DFT results

KMnO4 [I41/a] (start: HSE06) was studied in G0W0 from HSE06, where its excess of the least direct gap over the band gap by G0W0 from HSE06 equals 0.07 eV.